Calculated properties

adsorbate-free Ru (0001) facet, O atom (in C8H10O2Ru; bonded to C, and to Ru of the surface; one of 2 alike) of the adsorbed product of the step Ru(dmbd)(CO)3 → Ru(dmbd)(CO)2* + CO* (dmbd = 2,3-dimethylbutadiene), θ = 0.99 nm⁻² by RPBE ΔSCF on r²SCAN+rVV10 geometries (remark: not checked against measurements; the product may have lower forms) => O 1s binding energy shift vs. C-bonded O in gaseous Ru(dmbd)(CO)₃ after adding the work function of the surface without the adsorbate -3.41 eV
the reaction CH4* → CH3* + H* on Cu(111) by rev-vdW-DF2 => d(C–H) at the transition state for the bond being cleaved 1.74 angstrom, magnitude of the imaginary frequency at the transition state in the rigid-slab approximation 883 cm⁻¹, q_Bader(ads) at the TS -0.20 e, zero-point energy correction to the forward activation energy -0.15 eV
gas-phase ligand-exchange TS for NbBr₅ + Si₂H₆ → NbHBr₄ + SiH₃SiH₂Br, S = 0 pathway by ωB97X-D3(BJ) => imaginary frequency magnitude 139 cm⁻¹, r_Nb–Si (extra reactant–reactant bond) 3.26 angstrom, MBO of the extra Nb–Si bond between the two reactants 0.22, total Hirshfeld charge of the reactant 1 fragment 0.05 e
amorphous InGaZnO4 (cooled at 270 K/ps), O atom (bonded to 2 In, 1 Ga and 1 Zn; 3.36 Å from the defect) at an O vacancy (charge 0; the missing O was bonded to 2 In and 2 Zn; nearest metals In at 1.4 Å, Zn at 2.0 Å, Zn at 2.0 Å, Zn at 3.3 Å and Ga at 3.3 Å) by r2SCAN meta-GGA (remark: not checked against measurements; a learned potential made the glass; the structure isn't a minimum in HSE06; includes a lasting rearrangement of the glass; with the core hole its sign may differ) => ΔEB(O 1s, initial state) with respect to the pristine-film O average 0.67 eV, initial-state O 1s core-level shift (CLS) from the same atom's binding energy in the pristine structure 0.04 eV
gas-phase reaction BHMe2 → BMe2 + H by PBE0-D3(BJ) => reactant B-H distance to the leaving group 1.204 angstrom, summed Wiberg-Mayer bond order to the departing ligand 0.96, relaxed force constant of the breaking bond 354 N/m, q_Bader(leaving ligand) in the reactant -0.64 e, non-ZPE-corrected dissociation energy to fragments in their unrelaxed geometries 440 kJ mol⁻¹
clean Si(001)-2x1, reaction Si3H8(g) → SiH(SiH3)2* + H* (dissociative adsorption) at the two atoms of one dimer (bare Ge and bare Ge), 2.36 nm² surface cell by transition-state theory on r²SCAN+rVV10 (remark: this method missed its lab check on barriers) => lg(r/s⁻¹) per free surface site, gas → TS, 1 Torr, 400 °C 2.4, lg(r/s⁻¹) per free surface site, gas → TS, 1 Torr, 600 °C 1.9, lg(r/s⁻¹) per free surface site, gas → TS, 1 Torr, 800 °C 1.6, lg(r/s⁻¹) per free surface site, gas → TS, 1 Torr, 1000 °C 1.4, log10 k_ads→TS (k in s⁻¹) at 400 °C 8.9, log10 k_ads→TS (k in s⁻¹) at 600 °C 9.5
neutral Na atom interacting with a neutral Al atom in vacuum, lowest state identified, negative values mean the aluminum end is negative by scalar-relativistic r²SCAN => dipole moment μ at an interatomic distance of 0.8 Å -2.64 D, dipole moment μ at an interatomic distance of 0.9 Å -2.95 D, dipole moment μ at an interatomic distance of 1 Å -3.22 D, dipole moment μ at an interatomic distance of 1.1 Å -3.47 D, dipole moment μ at an interatomic distance of 1.2 Å -3.67 D, dipole moment μ at an interatomic distance of 1.3 Å -3.83 D
Cu_6 on W(110)-(2×1)-O (0.5 ML, threefold hollow sites), most stable three-dimensional or standing geometry by r²SCAN+rVV10 => d_min(Cu-Cu) in the cluster 2.32 angstrom, shortest distance to a surface O atom 1.92 angstrom, net Bader charge of the cluster 0.40 e, sum of the Hirshfeld spin moments of the cluster atoms 0.0 μ_B, cluster/support interaction energy with the isolated cluster kept at its adsorbed geometry (positive for attraction) 8.63 eV
the gas-phase reaction AlBr → Al + Br by a collision-limit estimate on ωB97M-V//PBE0-D3(BJ) with Lindemann falloff (remark: not checked against measurements) => common logarithm of an upper bound to k in s⁻¹ at 300 °C, N₂ bath gas at 100 Pa -32.9
dissociative electron attachment to gas-phase ZnCl(NH₂) producing ZnCl⁻ and NH₂ by r²SCAN-D4//ωB97X-D3(BJ) (remark: not checked against measurements) => thermochemical threshold at 0 K 1.28 eV
near-interfacial In DB backed by one O and two P in the Al₂O₃/InP(001) heterostructure (In-terminated substrate), in InP, 0.3 Å from the lower cation-terminated InP(001)/Al₂O₃ interface (no. 2) by HSE06 hybrid DFT (remark: one site in one model; one charge is only metastable; the defect moves or rebonds away from this site; this method failed its lab check on Si and SiC; includes rebonding) => ΔQ (+1/-1) 24.2 amu^½ Å
one Co atom on suspended single-layer 1H-MoTe₂ containing one Mo vacancy, adsorbed state, relaxed by r²SCAN+rVV10 => Bader charge of Co 0.19 e, atomic moment of cobalt by Hirshfeld analysis 0.98 μ_B, total spin moment of the cell 3 μ_B, distance of closest approach between Co and Te atoms 2.58 angstrom
gas-phase ion-pair formation e⁻ + SiMe2(OMe) → SiMe(OMe)⁺ + CH3⁻ + e⁻ by r²SCAN-D4//ωB97X-D3(BJ) (remark: not checked against measurements) => thermochemical threshold at 0 K 10.08 eV
aqueous conversion of [Sr(NH2OH)(H2O)7]²⁺ (dodecahedral, singlet, ligand bound by 1 amine N, protonated at O on N) to [Sr(NH2OH)(H2O)6]²⁺ (capped octahedral, singlet, ligand bound by 1 amine N, protonated at O on N), balanced by liquid water; ligand, in any protonation state: hydroxylamine by LC-ωPBE-D3(BJ)/SMD//B3LYP-D4 with no outer waters (remark: not checked against measurements) => standard Gibbs free energy change at 25 °C 15.3 kJ mol⁻¹
amorphous In-Ga oxide (In:Ga = 3:1), In atom (bonded to 4 O; to 6 O without the defect; 2.39 Å from the defect) at an O vacancy (charge +2; the missing O was bonded to 3 In and 1 Ga; nearest metals In at 2.4 Å, In at 2.4 Å, In at 2.7 Å, Ga at 3.0 Å and Ga at 3.5 Å) by LAK on r²SCAN geometries (remark: such values missed their lab check, which had only other elements; a learned potential made the glass; includes a lasting rearrangement of the glass; the sign means little, as η is near 1) => C_Q (e²qQ/h) of ¹¹⁵In -315 MHz
amorphous SiC:H with a hydrogen content of 42 at.% (simulation cell Si₄₀C₄₄H₆₀), one triplet O2 molecule, at the bottleneck in one periodic cell, closest contact 2.11 Å between O of the gas and H of the glass, opening centred 1.46 Å from the nearest atom of the undisturbed structure by r²SCAN+rVV10 (remark: not checked against measurements; the glass is a bond-switching model; the search can miss sites where the gas takes an electron or reacts; the gas is partly an ion, which semilocal DFT favours; another electronic state may be lower) => activation energy for permeation, from the gas phase to the top of the easiest path through the glass 1.53 eV, diffusion energy barrier ΔE_diff (top of the easiest pathway through the glass, with the lowest-energy site as zero) 1.43 eV, ZPE correction to the activation energy of permeation 0.04 eV
reaction Ni(CO)(PH₃)(g) + e⁻ → Ni(PH₃)(g) + CO⁺(g) + 2e⁻ by B2GP-PLYP-D3(BJ)//ωB97X-D3(BJ) (remark: not checked against measurements) => thermochemical threshold at 0 K 16.50 eV
non-crystalline In–Ga–Zn oxide with [In]:[Ga]:[Zn] = 4:1:1, O atom (bonded to 3 In; 3.14 Å from the defect) at interstitial H (charge -1; as H on metal; nearest metals Zn at 1.6 Å, In at 1.8 Å, In at 3.0 Å, Ga at 3.2 Å and In at 3.2 Å) by r2SCAN meta-GGA (remark: such values missed their lab check; a learned potential made the glass; usually not the lowest form at this charge) => ¹⁷O quadrupolar coupling constant C_Q 4.44 MHz, electric field gradient asymmetry parameter 0.28
bare RuAl(110), O atom (bonded to C, and to Ru of the surface; O-C 1.18 Å, O-surface Ru 2.39 Å) of intact adsorbed W(CO)6, coverage 1.00 per nm² by r²SCAN on r²SCAN+rVV10 geometries (remark: at best metastable, as a reacted form is lower) => Q_Bader of O (ground state) -1.19 e, net Bader charge of the core-ionized oxygen atom, core-hole charge included -0.77 e, gain in QTAIM electron population of the adsorbate due to the core hole (exaggerates the charge transfer) 0.81
aqueous conversion of [Mg(NH2OH)(H2O)5]²⁺ (octahedral, singlet, ligand bound by 1 O on N, protonated at amine N) to [Mg(NH2OH)(H2O)4]²⁺ (trigonal bipyramidal, singlet, ligand bound by 1 O on N, protonated at amine N), balanced by liquid water; ligand, in any protonation state: hydroxylamine by ωB97M-V/SMD//B3LYP-D4 with no outer waters (remark: not checked against measurements) => standard Gibbs free energy change at 25 °C 14.7 kJ mol⁻¹
amorphous ternary oxide containing indium and zinc in a mole ratio of 1 to 1, O atom (bonded to 4 In; 3.28 Å from the defect) at interstitial H (charge -1; as a hydroxyl; nearest metals In at 2.7 Å, In at 2.7 Å, In at 2.9 Å, In at 3.1 Å and Zn at 3.1 Å) by HSE06 on r²SCAN geometries (remark: such values missed their lab check; a learned potential made the glass; it may ionize in a larger cell; metals trap two of the electrons, and in HSE06 such forms are almost never as stable as charge +1; includes a lasting rearrangement of the glass) => ¹⁷O quadrupolar coupling constant C_Q -1.10 MHz
interstitial F in amorphous In-Ga-Zn oxide (In:Ga:Zn = 1:1:4), at a site where it rests at charge -1 as a fluoride ion, with F bonded to Zn at 2.02 Å, Zn at 2.07 Å, In at 2.23 Å, Fermi level at the conduction band minimum, against ½F2 by HISS (remark: a learned potential made the glass; not checked against measurements; one site in one model) => ΔEf (charge -1) -3.68 eV
cadmium telluride (No. 216), N substituting for Te at an intrinsic stacking fault (ISF) on (111), in the q = -1 charge state by r2SCAN meta-GGA => nitrogen Bader net charge at the nearest site to the fault plane -1.33 e, distance between nitrogen and its closest atom, for N on the site nearest the fault plane 2.193 angstrom, QTAIM charge of N at a site remote from the fault -1.32 e, N nearest-neighbour distance far from the fault plane 2.192 angstrom
RbCu₄Se₃ (No. 123), r2SCAN lattice parameters and atomic positions by PBEsol + Boltzmann transport with a constant mean free path (remark: the same calculation in r2SCAN missed its lab check; so anisotropic that a polycrystal's value can lie far from the mean) => apparent carrier density 1/(e·abs(⟨RH⟩)) at 295 K 0.506 ×10²² cm⁻³, Hall mobility per nanometre of carrier mean free path (T = 295 K) 3.69 cm2/V·s
tungsten mononitride (No. 221), Si interstitial defect (Siᵢ) by r2SCAN meta-GGA => Bader charge on Si 3.21 e, magnetic moment on the Si atom 0.0 μ_B, relaxation volume 8.0 Å³, shortest silicon-nitrogen distance 1.87 angstrom
Σ77 (8-23)[11-2] symmetric tilt grain boundary in CsCl-type IrAl by r2SCAN meta-GGA => radius of the largest interstitial hole, to the nearest nucleus 2.26 angstrom
SiH2Cl2 adsorbed on Ni/Si-terminated NiSi(111) precovered with 0.6 iPr-dad per nm², 1.54 nm² cell, iPr-dad: 1,4-diisopropyl-1,4-diazabutadiene by rev-vdW-DF2 => net Bader charge of the adsorbate -0.10 e, ΔΦ_ads 0.32 eV, upper end of the adsorbate's harmonic vibrational spectrum 2182 cm⁻¹
α-alumina, P substituting for O (P_O), total magnetic moment 0 μB for q = +3 and 1 μB for q = +2, metastable configuration at q = +3 by r²SCAN + one-dimensional multiphonon theory with HSE06 coupling (remark: it has rearranged away from the named sites; one charge is never the lowest (negative U); the repulsion is overstated; such values missed their lab check badly, and real capture can be far faster) => hole trapping cross-section at 300 K, direct multiphonon mechanism, trap charge +2 before capture 1.6e-20 cm²
hydroxylated monoclinic ZrO2(-111), with 4.5 bridging OH per nm², HfCl4 adsorbed on a full inhibitor layer of ethanol (bound by EtOH + OH* → C2H5O* + H2O; 4.5 per nm²), less one molecule per cell,, 1.33 nm² cell, gas at 10 Pa by transition-state theory on r²SCAN+rVV10 (remark: not checked against measurements; with estimated vibrations) => log10 of the equilibrium fractional coverage by the intact molecule at 250 °C, ignoring reactions 0.0
amorphous ternary oxide containing gallium and zinc in a mole ratio of 1 to 1, O atom (bonded to 1 Ga and 2 Zn; 2.48 Å from the defect) at interstitial H (charge +1; as a hydroxyl; nearest metals Zn at 2.3 Å, Zn at 2.4 Å, Zn at 2.5 Å, Zn at 2.8 Å and Zn at 3.2 Å) by HSE06 on r²SCAN geometries (remark: such values missed their lab check; a learned potential made the glass) => ¹⁷O quadrupolar coupling constant C_Q 4.36 MHz
aluminum (No. 225), isolated [111] wire in vacuum, 1.58 nm in diameter,, 85 atoms per unit cell by RPBE on rescaled r²SCAN geometries => electronic density of states at the Fermi energy, N(EF) 0.474 states/(eV atom)
clean monoclinic HfO₂(001) surface, C atom (in C2H3O; bonded to 3 H and C) of reacted acetic acid (split into C2H3O (on Hf and O) and OH (on Hf)), θ = 0.95 nm⁻² by r²SCAN on r²SCAN+rVV10 geometries (remark: the surface is metastable, as it has a lower form; other products may be lower) => Q_Bader of C (ground state) -0.03 e, net Bader charge of the core-ionized carbon atom, core-hole charge included -1.10 e, gain in QTAIM electron population of the adsorbate due to the core hole (exaggerates the charge transfer) 0.21